Calculated properties

Compound & Symmetry & Case & Functional & Shortest interatomic distance to Al at the core in charge state +1 [Å] & Loewdin partial charge of the aluminum atom at the dislocation core, for overall defect charge +1 [e] & Distance from the dislocation core center to the most stable site, q = +1 [Å] & Excess Voronoi volume of its most stable site in the clean dislocation core, for charge state +1 [%] \\
\hline
ZnO & P63mc & Al on Zn's site at the threading edge (a-type) dislocation, Burgers vector 1/3⟨11-20⟩, line along [0001], glide plane (1-100), core structure: 8 ring, one defect per 10.4 Å of line & r²SCAN & 1.74 & 1.05 & 1.8 & -6.5 \\